Simulation summary

- aqueous reaction [Fe(H₂O)₆]3+ + C₆H₆NO₆3- ⇄ [Fe(C₆H₆NO₆)(H₂O)₂] + 4 H₂O, ligand, in any protonation state: nitrilotriacetate: ωB97M-V/SMD//B3LYP-D4 with no outer waters (remark: this method missed its lab check; the method's mean absolute error on like measurements is 9.3 log units) log₁₀ K_bind (25 °C) 50.3, ΔG°_rxn(25 °C) -287.0 kJ mol⁻¹
- cubic Cu (No. 225), Br atom adsorption on the (111) surface, non-reconstructed (557) slab, terraces 12.4 Å across, Br at the (100)-type close-packed step, line density 1/(7.6 Å), Br–Cu bonds: 2 to the step edge: DFT-PBEsol (remark: not checked against measurements) energy relative to the most stable terrace site -0.24 eV
- low quartz (SiO₂), silicon-site boron complexed with silicon-site tin, most favourable atomic arrangement for each defect charge: DFT (r2SCAN) (remark: not checked against measurements) algebraically smallest eigenvalue of Pij, the elastic dipole tensor, in the -1 charge state with EF at the valence-band edge (positive if the crystal expands) -4.3 eV, second-largest principal value of the elastic dipole tensor Pij at q = -1 with the Fermi level at the valence band edge (positive sign for expansion) -0.5 eV, largest principal value of the elastic dipole tensor in charge state -1 with the Fermi level at the VBM (positive for lattice expansion) 4.4 eV
- HfF₄ surface with (100) orientation, ligand transfer F* + SiBr4 → Br* + SiFBr3, which hands Br to a top Hf atom (originally bonded to 6 F), lateral cell area of 1.52 nm²: rev-vdW-DF2//r2SCAN+rVV10 (remark: not checked against measurements; the product has a lower form) ΔE (most strongly bound state found → separated products) 0.73 eV
- reaction Ta(N(CH3)2)5(NH)* + H* → Ta(N(CH3)2)4(NH)* + HN(CH3)2* on N-terminated ε-TaN(10-11): harmonic transition-state theory on optB88-vdW//rev-vdW-DF2 (remark: the same calculation in rev-vdW-DF2 missed its lab check on barriers) log10 of the forward rate constant in s⁻¹ at 200 °C, per site at unit coverages -6.0, log10 of the forward rate constant in s⁻¹ at 300 °C, per site at unit coverages -2.5, log10 of the forward rate constant in s⁻¹ at 400 °C, per site at unit coverages -0.1, log₁₀(k_−1/s⁻¹), reverse step, per site with θ = 1 for each reacting adsorbate, T = 300 °C -20.5
- a regular Si-Si bond with added 2 F near the interface of SiO2 on Si0.75Ge0.25(001) strained to Si, 1.6 Å into the Si0.75Ge0.25 from interface 1: hybrid DFT (HSE06) (remark: one site in one model; its depth differs with its charge; not checked against measurements) Eb relative to 2 free F atoms (positive if bound), at fixed charge q = 0 9.21 eV, binding energy relative to 2 free F atoms (positive if bound), Fermi level at the VBM of Si₀.₇₅Ge₀.₂₅ 9.21 eV, Eb relative to 2 isolated F atoms (Eb > 0 if bound), EF at midgap of Si₀.₇₅Ge₀.₂₅ 9.21 eV, binding energy relative to 2 atomic F (positive if bound), EF = E_VBM + Eg of Si₀.₇₅Ge₀.₂₅ 9.21 eV
- first transition state in the aqueous cleavage of the Si-Cl bond of Si(SiH3)3-Cl (a cluster model of silicon after a halogen's etch) by HF2⁻, 3 further explicit waters, etchant at 1 mol/L, associative path; at this point: Si-F forms: ωB97M-V/SMD//B3LYP-D4 Wiberg bond index of the Si–Cl bond to the leaving group 0.61, IAO-derived charge of the silicon center 0.29 e, IAO charge on the leaving Cl -0.51 e, Wiberg bond index of the forming Si–F bond 0.17
- ZnO, zinc-site silver complexed with oxygen-site nitrogen, charge +1, spin 1/2, about Cs symmetry, nucleus: Ag with 1 N at 2.12 Å, 2 O at 2.32 to 2.33 Å and 1 Zn at 2.71 Å, part of the defect, 2.12 Å from the atom with the most spin: DD-PBE0 on HSE06 geometries (remark: transition-metal guests' couplings missed their lab check; this charge is never the stable one; the ground state is unsure; the orbital term is left out, and may be large) (A∥ − A_iso)/2 for ¹⁰⁷Ag 11.9 MHz
- cleavage of the Zr–O bond by aqueous F⁻ in the Zr(OH)₃-OZr(OH)₃ cluster model of ZrO₂, 3 extra explicit H2O, [etchant] = 1 M, incoming ligand coordinates to the metal first: ωB97M-V/C-PCM//B3LYP-D4 (remark: this method missed its lab check; the metal has fewer neighbors than in many solids, so may react far more easily than its film; the metal may hold too few waters; ωB97M-V's barriers on metals are below measured ones; forms with a further bridge, which can be much lower, were left out) largest free energy barrier at 25 °C measured from the reactants or any preceding minimum 63.1 kJ mol⁻¹, log10(k_Eyring/s⁻¹) per bond at 25 °C with 1 mol/L etchant 1.7
- amorphous In-Ga-O with In:Ga = 1:2, O atom (bonded to 4 In; 3.81 Å from the defect) at interstitial H (charge -1; as a hydroxyl; nearest metals Ga at 2.3 Å, In at 2.5 Å, In at 2.5 Å, In at 2.8 Å and Ga at 3.1 Å): DFT (r2SCAN) (remark: such values missed their lab check; a learned potential made the glass; metals trap two of the electrons, and in HSE06 such forms are almost never as stable as charge +1; includes a lasting rearrangement of the glass) ¹⁷O C_Q -2.82 MHz, asymmetry parameter η of the electric field gradient tensor 0.66
- an interstitial O2 molecule in amorphous Ga-Zn oxide (Ga:Zn = 5:1), mean over sites beside voids, Fermi level at the conduction band minimum, against O2 gas: HISS (remark: a learned potential made the glass; not checked against measurements, and a related check on crystals missed; without dispersion) defect formation energy E^f[X^q] for q = 0 1.08 eV, defect formation energy E^f[X^q] for q = -1 -0.49 eV, defect formation energy E^f[X^q] for q = -2 -1.76 eV
- (111) face of bare rhodium, ordered monolayer of the sulfonic acid C6H6O3S (R-SO3H → RSO3* + ½ H2, R = phenyl): rev-vdW-DF2 (remark: this kind of calculation missed its lab check) packing density with the lowest energy per molecule among 3.22, 4.02 and 4.6 4.02 molecules/nm²